{"compound": "uncovered Ru(0001) substrate", "system": "one impact of a neutral 5 eV F atom, incident perpendicular to a 0 K slab, targeted 0.1 Å from the uppermost Ru atom, undeflected path passing 0.10 Å from a top Ru atom and 1.48 Å from one 2.0 Å below the top, at the instant of peak force on the projectile", "method": "RPBE on r2SCAN geometries", "remark": "not checked against measurements; one trajectory, not a mean", "potential energy referenced to the undisturbed surface and a distant projectile [eV]": 4.33}
{"compound": "dissociation of SiH₂OC(CH₃)(CHC(CH₃)(O))* into acac* and SiH₂* on Si-terminated CoSi₂(111)", "system": "acac: acetylacetonate", "method": "harmonic transition-state theory on r2SCAN+rVV10//rev-vdW-DF2", "remark": "the same calculation in rev-vdW-DF2 missed its lab check on barriers", "log10(k_f/s⁻¹) at 200 °C": 2.7, "log10(k_f/s⁻¹) at 300 °C": 4.6, "log10(k_f/s⁻¹) at 400 °C": 6.0, "log10 of the reverse rate constant in s⁻¹ at 300 °C, per site at unit coverages": 5.7}
{"compound": "gas-phase electron–RuF₂Cl collision process yielding the RuFCl⁺ fragment ion, a neutral F atom and 2 free electrons", "method": "B2GP-PLYP-D3(BJ)//ωB97X-D3(BJ)", "remark": "not checked against measurements", "minimum energy thermochemically required for the reaction at 0 K [eV]": 13.39}
{"compound": "a-Si₃N₄ with 4.3 NH₂/nm² and 4.3 NH/nm²", "system": "reaction N-H* + Ru(chd)(CO)3 → N-Ru(CO)3(chd·H)* (Ru(chd)(CO)3 = tricarbonyl(1,3-cyclohexadiene)ruthenium), A = 1.16 nm² per cell", "method": "HSE06-D3(BJ)//r2SCAN+rVV10", "remark": "not checked against measurements; its edge-sharing tetrahedra may be unusually reactive; one patch of a glass that a learned potential made; the slab has a lower form", "energy change of reaction from isolated reactants to adsorbed products [eV]": 0.45}
{"compound": "fluorinated α-Al2O3(0001), with 15.3 F per nm²", "system": "reaction Al* + 3 F* + 2 SiI4(g) → Al vacancy + AlFI2(g) + 2 SiFI3(g) at a top Al atom (originally bonded to 3 O and 3 F), 1.37 nm² cell", "method": "ωB97M-V//r2SCAN+rVV10", "remark": "r2SCAN+rVV10 missed its lab check on which materials etch", "energy of the overall reaction per atom removed [eV]": 4.17}
{"compound": "bare (111) face of copper", "system": "HfCl4 adsorbed on a full inhibitor layer of (dimethylamino)dimethyl(octyl)silane (bound by SiMe2(nOct)(NMe2) → SiC12H28N* + ½ H2; 1.3 per nm²), less one molecule per cell,, A = 1.48 nm² per cell", "method": "transition-state theory on rev-vdW-DF2//r2SCAN+rVV10", "remark": "not checked against measurements; with estimated vibrations", "molecular desorption activation energy from the local Arrhenius slope at 250 °C [eV]": 1.12, "decadic logarithm of the molecular desorption rate constant in s⁻¹ at 150 °C": 3.5, "decadic logarithm of the molecular desorption rate constant in s⁻¹ at 250 °C": 6.0, "decadic logarithm of the molecular desorption rate constant in s⁻¹ at 350 °C": 7.8}
{"compound": "clean TiN (100) facet", "system": "reaction MoO2Cl2 → MoO2Cl* + Cl* at a full inhibitor layer of diethyl sulfide (bound by Et2S → C2H5S* + C2H5*; 2.2 per nm²), A = 1.78 nm², P = 10 Pa", "method": "transition-state theory on r2SCAN+rVV10", "remark": "not checked against measurements; its electronic state is in doubt; the product can fall back, so it assumes a further step that takes 1 s; with estimated vibrations", "log10 of the site-normalised net rate (s⁻¹) at 250 °C, parallel reactions not considered": 2.7, "log10 of the site-normalised net rate (s⁻¹) at 400 °C, parallel reactions not considered": 2.7, "log10 of the site-normalised net rate (s⁻¹) at 550 °C, parallel reactions not considered": 2.4}
{"compound": "HfI3", "space_group": "P63/mcm", "system": "r2SCAN structure", "method": "DFT-r2SCAN", "remark": "without dispersion, so weakly bound layers or chains may lie too far apart", "ρ₀λ product along a (constant mean free path approximation) [×10⁻¹⁶ Ω m²]": 213, "(ρ₀λ)_c, constant mean free path [×10⁻¹⁶ Ω m²]": 30.0, "ρλ (constant λ, from direction-averaged σ) [×10⁻¹⁶ Ω m²]": 70.2}
{"compound": "SiOCH, modeled as methylated amorphous SiO₂ with 2.8 Si-CH₃ and 1.4 OH per nm²", "system": "reaction [C4H10O3Si]H* + RuO4 → [C4H10O3Si]RuO3(OH)* at a full inhibitor layer of butyltrihydroxysilane (bound by Si(nBu)(OH)3 → SiC4H11O3* + H*; 2.8 per nm²), less one molecule per cell,, A = 1.45 nm², P = 10 Pa", "method": "transition-state theory on r2SCAN+rVV10", "remark": "not checked against measurements; an unconfirmed saddle; one patch of a glass that a learned potential made; the slab may have a lower form; with estimated vibrations", "log10 of the prefactor of the reaction from the adsorbed state in s⁻¹ at 250 °C": 10.6, "log10[k(250 °C)/s⁻¹] for the adsorbed precursor state reacting": -1.6}
{"compound": "hcp Ru(0001) / 7.1 C atoms per nm² / fcc Rh(111) junction", "system": "bottom layer first, strain at most 0.3%, close-packed rows parallel", "method": "DFT-PBEsol", "remark": "the same calculation in r2SCAN missed its lab check; an idealized interface; a lower structure may exist", "lowest work of separation over all cuts [J m-2]": 4.22}
{"compound": "hydrogen–rhodium neutral-atom pair in isolation", "system": "lowest state found, head-on (180° c.m. scattering), c.m. energies", "method": "scalar-relativistic ωB97M-V", "remark": "not checked against measurements", "classical turning point at 1000 eV [Å]": 0.1903, "classical turning point at 3000 eV [Å]": 0.1021}
{"compound": "R3m InGaZnO₄ with 11.1% of the Ga atoms replaced by Sn (1.4×10²¹ cm⁻³)", "system": "crystal with Ga and Zn in separate layers, periodic array of neutral dopants, at the undoped r2SCAN lattice, site symmetry m", "method": "DFT-r2SCAN", "remark": "not checked against measurements; the cell's shape limits the site symmetry", "average distance from Sn to its nearest neighbors [Å]": 2.012, "distance from Sn to its closest neighboring atom [Å]": 1.998, "largest distance from Sn to a nearest neighbor [Å]": 2.042, "Sn off-center displacement [Å]": 0.02, "mean NN distance d_NN of the replaced atom (undoped host) [Å]": 1.932}
{"compound": "an isolated pair of neutral Li and Be atoms", "system": "lowest electronic state found", "method": "scalar-relativistic r2SCAN", "excitation energy from the lowest to the next electron configuration found at 1.8 Å [eV]": 0.17, "excitation energy from the lowest to the next electron configuration found at 2 Å [eV]": 0.16, "excitation energy from the lowest to the next electron configuration found at 2.2 Å [eV]": 0.40}
{"compound": "SiClCH₃(ads) → SiCH₃(ads) + Cl(ads) on Si-terminated TaSi₂(10-12)", "method": "harmonic transition-state theory on rev-vdW-DF2", "remark": "this method missed its lab check on barriers", "log10(k_f/s⁻¹) at 200 °C": 9.6, "log10(k_f/s⁻¹) at 300 °C": 10.1, "log10(k_f/s⁻¹) at 400 °C": 10.5, "log10 of the reverse rate constant in s⁻¹ at 300 °C, per site at unit coverages": 4.0}
{"compound": "(-111)-oriented monoclinic HfO₂ after surface hydroxylation (2.3 × 10¹⁴ terminal and 2.3 × 10¹⁴ bridging OH groups/cm²)", "system": "C atom (bonded to 2 O and C) of intact adsorbed EtCOOH, surface coverage 0.76 nm⁻²", "method": "r2SCAN ΔSCF on r2SCAN+rVV10 geometries", "remark": "its lab check passed, but had no case like this; at best metastable, as a reacted form is lower; less sure, as electrons probably drifted into a level that the hole pulls down", "C 1s core ionization energy (relative to the vacuum level of the surface with no adsorbate, calibrated using one experimental peak) [eV]": 294.17}
{"compound": "gaseous Pb(OH)⁻", "system": "triplet, anion of: hydroxolead", "method": "ωB97X-D3(BJ)", "stockholder (Hirshfeld) charge on Pb [e]": -0.56, "Hirshfeld charge of the hydroxo ligand [e]": -0.44, "Hirshfeld spin on Pb": 1.91, "Hirshfeld fragment spin population ρ_spin of the hydroxo ligand": 0.09}